Computed values

| Crystal | Symmetry | Method | Result |
|---|---|---|---|
| PbAl2O4 | Ama2, No. 40 | r²SCAN+rVV10 | formation energy from the elements -2.74 eV per atom |
| Nb5Se4 | I4/m, No. 87 | r2SCAN | G 55 GPa; modulus of elasticity in tension 142 GPa |